{"formula": "reaction Ru(CH3)Cp(CO)2* → Ru(CH2)Cp(CO)2* + H* on Ru(0001) precovered with 6.3 CH3 per nm²", "case": "1.59 nm² cell", "xc": "harmonic transition-state theory on optB88-vdW//rev-vdW-DF2", "remark": "the same calculation in rev-vdW-DF2 missed its lab check on clean surfaces' barriers; the barrier may be too high, as the path starts above the reactants' lowest state; the layer rearranges into a higher form than its reference, and a lower one may exist; the search may have missed a lower arrangement of the layer; any barrier to entering the layer is left out; may be too fast, as any rise to the separated fragments isn't counted", "log₁₀ of the reaction probability per gas-surface collision at 300 °C, without blocking by the layer": -0.4}